Computed values

r2SCAN with HSE06 band edges gives the point defect Rh_B in zinc-blende boron monophosphide (μi = μi(pure element) for every species) (remark: not checked against measurements) a defect formation enthalpy with the Fermi energy at midgap of 2.97 eV and a thermodynamically stable charge state at EF = E_VBM + Eg/2 of 1 e.
hybrid DFT (HSE06) predicts that the point defect Br_O in lead zirconium oxide (PbZrO3) (#55) (4f site, 2 Zr neighbours at a mean 2.05 Å, elemental reservoirs) (remark: a lower state may be missing; not checked against measurements) has a defect formation enthalpy with the Fermi energy at midgap of 3.14 eV, a thermodynamically stable charge state at EF = E_VBM + Eg/2 of 1 e, a formation energy E_f of the defect with charge +1 for a Fermi level at the top of the valence band of 1.18 eV and a formation energy E_f of the defect with charge -1 for a Fermi level at the top of the valence band of 8.38 eV.
rev-vdW-DF2 with HSE06 band edges gives the point defect P_Cd in sphalerite-type cadmium(II) telluride (μi = μi(pure element) for every species) (remark: not checked against measurements) a defect formation enthalpy with the Fermi energy at midgap of 2.40 eV and a thermodynamically stable charge state at EF = E_VBM + Eg/2 of 1 e.
rev-vdW-DF2 with HSE06 band edges gives the point defect H_S in ordered ZnSe0.25S0.75 (#215) (chemically ordered alloy, elemental reservoirs (Δμi = 0 for all species)) (remark: not checked against measurements) a defect formation enthalpy with the Fermi energy at midgap of 3.00 eV and a thermodynamically stable charge state at EF = E_VBM + Eg/2 of 1 e.
r2SCAN with HSE06 band edges + a polaron self-interaction correction predicts that the point defect As_i in cubic zinc(II) sulfide (μi = μi(pure element) for every species) (remark: a lower state may be missing; not checked against measurements) has a defect formation enthalpy with the Fermi energy at midgap of 4.26 eV and a thermodynamically stable charge state at EF = E_VBM + Eg/2 of 0.00 e.
r2SCAN with HSE06 band edges gives the point defect Na_Ga in luzonite-type Ga0.75Al0.25As (chemically ordered alloy, elemental reservoirs (Δμi = 0 for all species)) (remark: not checked against measurements) a defect formation enthalpy with the Fermi energy at midgap of 1.93 eV and a thermodynamically stable charge state at EF = E_VBM + Eg/2 of -2 e.
r2SCAN with HSE06 band edges predicts that Pb on Ta's site in ferroelectric LiTaO3 (R3c) (with the pure elements as reservoirs) (remark: not checked against measurements) has a defect formation enthalpy with the Fermi energy at midgap of 8.42 eV and a thermodynamically stable charge state at EF = E_VBM + Eg/2 of -1 e.
hybrid DFT (HSE06) predicts that the point defect B_As in ordered AlSb0.125As0.875 (#216) (ordered alloy, Wyckoff 4b, NN: 4 Al, d_avg = 2.48 Å, Δμi = 0 vs. pure elements) (remark: not checked against measurements) has a defect formation enthalpy with the Fermi energy at midgap of 3.37 eV, a thermodynamically stable charge state at EF = E_VBM + Eg/2 of -2 e, a formation energy E_f of the defect with charge -1 for a Fermi level at the top of the valence band of 4.46 eV and a formation energy E_f of the defect with charge -2 for a Fermi level at the top of the valence band of 5.03 eV.